When CuAuI2 in P-4m2 is calculated with r²SCAN, the mixing energy relative to CuI and AuI in the F-43m structure is 5.231 meV per atom. We ran rSCAN on Cu3AuI4 in P-43m and found that its mixing energy relative to CuI and AuI in the F-43m structure is 6.249 meV per atom.